DFT-r2SCAN gives monoclinic Al3Ga4As7 (Cm) (Cm order with 43% unlike pairs) a configurational energy relative to the ordered Cm structure containing 48% unlike pairs of -0.260 meV per atom.
PBE+D3(BJ) predicts that trigonal Ti2Se2STe (P3m1) (at 2 GPa) has a lattice parameter a of 3.408 Å, a c-axis length of 12.25 Å, a density of 5.568 g/cc, an average distance from each atom to its closest neighbor of 2.531 Å, a min. S–1NN distance of 2.411 Å and a distance from sulfur to the furthest atom in its first coordination sphere of 2.411 Å.
DFT-r2SCAN predicts that rhombohedral ScBiO3 (R3c) has a ΔE_f of -2.58 eV per atom.
PBE+D3(BJ) gives monoclinic Pt3NbS6Se2 (P2/m) (-3% biaxial strain in the (100) plane) a distance from niobium to the furthest atom in its first coordination sphere of 2.477 Å and a lattice strain perpendicular to the (100) planes of 4.032 %.
revPBE predicts that In4GaAlN6 (Cm) (+2% uniaxial strain along [001]) has an average volume per atom of 14.9 Å³/atom.
DFT (LDA) gives orthorhombic ZnMgF4 (Cmmm) an arithmetic mean of the Voigt and Reuss shear moduli of 41.90 GPa and a polycrystalline Young's modulus (Hill) of 112.2 GPa.
MACE-MPA-0 (machine-learned potential) predicts that ZrPdSn (F-43m) (+1.5% biaxial strain in the (111) plane, other dimensions held) (remark: without LO-TO splitting) has a top zone-centre optical mode of 167 1/cm.
TPSS gives rhombohedral In2Fe4NbTa (R-3m) (remark: doubtful: so small a gap may close between the k-points) a computed band-gap energy of 0.04 eV.
DFT-PBE predicts that orthorhombic Ti2N2O (Cmc21) (remark: doubtful) has an orientationally averaged effective hole mass (harmonic average) of 2.056 m_e.
DFT-PBEsol predicts that InAlSe3 (R-3) has an average volume per atom of 22.8 Å³/atom.
DFT-PBE gives YbMg2Bi2 (P-3m1) (-1.2% biaxial strain in the (0001) plane) (remark: 4f levels left out) a total energy per atom referenced to zero strain of 2.350 meV per atom and a mean in-plane stress σ_∥ (positive = tensile) of -1.042 GPa.
DFT-PBEsol gives orthorhombic Fe2BaS3 (Cmcm) an average volume per atom of 18.9 Å³/atom.
r2SCAN+D3(BJ) gives trigonal MoW2S6 (P3m1) (-3% biaxial strain in the (0001) plane) a lowest Γ-point phonon frequency excluding acoustic modes (imaginary reported as negative) of 21.36 1/cm.
GFN1-xTB (tight binding) gives monoclinic In3GaN4 (Pm) (+2% biaxial strain in the (001) plane) an average volume per atom of 16.5 Å³/atom.
DFT-PBE predicts that monoclinic NbAlO4 (+1.5% biaxial strain in the (100) plane) has a computed smallest valence-to-conduction band gap at the same k-point of 3.706 eV.
HSE06@PBE gives rhombohedral NbTaAg2O6 (R-3) a computed smallest valence-to-conduction band gap at the same k-point of 3.517 eV.